[DFT-PBE] Y2GeSiO7 in Cm, -1.5% uniaxial strain along [001]: energy relative to the unstrained structure = 1.137 meV atom⁻¹, uniaxial stress σ (positive in tension) = -1.598 GPa
[rigid-ion Morse (force field)] HT-clinoenstatite magnesium metasilicate, (001) biaxial strain, ε = +3%: energy relative to the unstrained structure = 7.715 meV atom⁻¹, half-trace of the in-plane stress tensor (compression negative) = 3.263 GPa
[Tersoff (force field)] cubic ordered Si0.125Ge0.875 in P-43m, (111) biaxial strain, ε = -1.6%: energy relative to the unstrained structure = 6.911 meV atom⁻¹, half-trace of the in-plane stress tensor (compression negative) = -3.181 GPa
[GFN1-xTB (tight binding)] rhombohedral ordered AlAs0.75Sb0.25 in R3m, (0001) biaxial strain, ε = +2%: energy relative to the unstrained structure = 6.525 meV atom⁻¹, half-trace of the in-plane stress tensor (compression negative) = 2.241 GPa
[GFN1-xTB (tight binding)] rhombohedral ordered Sn0.25Ge0.625Si0.125 in R3m, -3% biaxial strain in (0001), no Poisson relaxation: energy relative to the unstrained structure = 21.15 meV atom⁻¹, half-trace of the in-plane stress tensor (compression negative) = -4.599 GPa
[PET-OMAD-S (machine-learned potential)] GeBi2Te4, sheet, +1.5% biaxial strain in its plane: energy relative to the unstrained structure = 2.295 meV atom⁻¹, average in-plane stress σ_2D (+ tensile, − compressive) = 1.040 N/m
[PET-OMat-S (machine-learned potential)] orthorhombic CuInAsCl in I212121, (100) biaxial strain, ε = +2%: energy relative to the unstrained structure = 2.311 meV atom⁻¹, half-trace of the in-plane stress tensor (compression negative) = 0.713 GPa
[PET-MAD-S 1.6 (machine-learned potential)] hexagonal TaPbS2 in P63/mmc, -2.4% biaxial strain in (0001), no Poisson relaxation: energy relative to the unstrained structure = 15.48 meV atom⁻¹, half-trace of the in-plane stress tensor (compression negative) = -4.893 GPa
[rev-vdW-DF2] trigonal W3MoSe4Te4 in P3m1, (0001) biaxial strain, ε = -3%: energy relative to the unstrained structure = 26.44 meV atom⁻¹, half-trace of the in-plane stress tensor (compression negative) = -6.268 GPa
[PET-OMat-S (machine-learned potential)] orthorhombic ordered W0.5Mo0.5Ni in Pmm2, (100) biaxial strain, ε = -0.8%: energy relative to the unstrained structure = 2.086 meV atom⁻¹, half-trace of the in-plane stress tensor (compression negative) = -3.111 GPa
[MACE-MPA-0 (machine-learned potential)] ZrGe2 in Cmcm, +3.6% uniaxial strain along [100], other dimensions held: energy relative to the unstrained structure = 15.22 meV atom⁻¹, uniaxial stress σ (positive in tension) = 7.016 GPa
[PET-MAD-S 1.6 (machine-learned potential)] tetragonal ZrNbN2 in P4/mmm, ε_[100] = +0.75%, uniaxial: energy relative to the unstrained structure = 0.488 meV atom⁻¹, uniaxial stress σ (positive in tension) = 1.699 GPa
[r²SCAN+D3(BJ)] tetragonal ordered GaP0.75As0.25 in P-4m2, (001) biaxial strain, ε = -0.8%: energy relative to the unstrained structure = 1.246 meV atom⁻¹, half-trace of the in-plane stress tensor (compression negative) = -1.198 GPa
[DFT-PBEsol] orthorhombic LaBCO (Ba2LaCu3O7) in Pmmm, +1.6% biaxial strain in (001), no Poisson relaxation: energy relative to the unstrained structure = 6.415 meV atom⁻¹, half-trace of the in-plane stress tensor (compression negative) = 4.917 GPa
[DFT-PBEsol] tetragonal KAlTe2 in I4/mcm, (001) biaxial strain, ε = +2%: energy relative to the unstrained structure = 3.223 meV atom⁻¹, half-trace of the in-plane stress tensor (compression negative) = 0.808 GPa
[PET-MAD-S 1.6 (machine-learned potential)] monoclinic ordered Ge1.5Si1.5N4 in Pm, ε_[010] = -1.5%, uniaxial: energy relative to the unstrained structure = 3.553 meV atom⁻¹, uniaxial stress σ (positive in tension) = -6.827 GPa
[DFT (r2SCAN)] rhombohedral Ge7SeTe6 in R3, (0001) biaxial strain, ε = -3.6%: energy relative to the unstrained structure = 19.11 meV atom⁻¹, half-trace of the in-plane stress tensor (compression negative) = -2.867 GPa
[WC] rhombohedral ordered AlP0.5As0.5 in R3m, (0001) biaxial strain, ε = +1.2%: energy relative to the unstrained structure = 3.275 meV atom⁻¹, half-trace of the in-plane stress tensor (compression negative) = 1.995 GPa
[DFT-PBEsol] orthorhombic HgBe3S2Se2 in Pmm2, (010) biaxial strain, ε = +2%: energy relative to the unstrained structure = 6.741 meV atom⁻¹, half-trace of the in-plane stress tensor (compression negative) = 3.089 GPa
[GFN1-xTB (tight binding)] Ga2AlPAs2 in P3m1, +1% biaxial strain in the (0001) plane, other dimensions held: energy relative to the unstrained structure = 1.824 meV atom⁻¹, half-trace of the in-plane stress tensor (compression negative) = 1.337 GPa
[DFT-PBE] LiCuBr2, ultrathin sheet, +1% in-plane uniaxial strain perpendicular to the shortest lattice vector: energy relative to the unstrained structure = 0.173 meV atom⁻¹, uniaxial stress as force per unit width (positive for tension) = 0.155 N/m
[PET-OMat-S (machine-learned potential)] monoclinic LaAsP2 in C2/m, (010) biaxial strain, ε = -3%: energy relative to the unstrained structure = 14.70 meV atom⁻¹, half-trace of the in-plane stress tensor (compression negative) = -3.744 GPa
[DFT-PBE] monoclinic In2GaAlAs4 in Pm, (001) biaxial strain, ε = +1%: energy relative to the unstrained structure = 1.627 meV atom⁻¹, half-trace of the in-plane stress tensor (compression negative) = 1.090 GPa
[rev-vdW-DF2] tetragonal PbSn5O6 in P4mm, (001) biaxial strain, ε = -1.5%: energy relative to the unstrained structure = 4.428 meV atom⁻¹, half-trace of the in-plane stress tensor (compression negative) = -2.457 GPa
[DFT-PBEsol] rhombohedral ordered In1.5Al0.5O3 in R3, (0001) biaxial strain, ε = -0.8%: energy relative to the unstrained structure = 1.894 meV atom⁻¹, half-trace of the in-plane stress tensor (compression negative) = -3.032 GPa
[DFT-PBEsol] Al12As9SbP2 in Pm, +2.4% biaxial strain in the (010) plane (remark: doubtful: it includes the strain energy of another functional's geometry): energy relative to the unstrained structure = 20.15 meV atom⁻¹
[r²SCAN+rVV10] trigonal titanium(IV) sulfide (TiS2) in P-3m1, +2.4% biaxial strain in (0001), no Poisson relaxation: energy relative to the unstrained structure = 11.43 meV atom⁻¹, half-trace of the in-plane stress tensor (compression negative) = 4.131 GPa
[MACE-MPA-0 (machine-learned potential)] monoclinic Ti3VO8 in C2/m, (100) biaxial strain, ε = +0.75%: energy relative to the unstrained structure = 1.085 meV atom⁻¹, half-trace of the in-plane stress tensor (compression negative) = 2.181 GPa
[PBE+D3(BJ)] monoclinic Ge5SiP6 in Cm, ε_[100] = +1.2%, uniaxial: energy relative to the unstrained structure = 0.247 meV atom⁻¹, uniaxial stress σ (positive in tension) = 0.404 GPa
[PET-MAD-S 1.6 (machine-learned potential)] LaAgZn in P-6m2, +2% uniaxial strain along [11-20]: energy relative to the unstrained structure = 1.095 meV atom⁻¹, uniaxial stress σ (positive in tension) = 0.763 GPa
[GFN1-xTB (tight binding)] W3MoTeSe7 in Pm, -1.5% biaxial strain in the (001) plane (remark: doubtful: it relaxed to a cell whose proportions differ from the given one's by over 8%): energy relative to the unstrained structure = 4.342 meV atom⁻¹, half-trace of the in-plane stress tensor (compression negative) = -2.251 GPa
[CHGNet 0.3.0+D3(BJ) (machine-learned potential)] 4H-zinc(II) sulfide, (0001) biaxial strain, ε = -1.5%: energy relative to the unstrained structure = 4.265 meV atom⁻¹, half-trace of the in-plane stress tensor (compression negative) = -2.192 GPa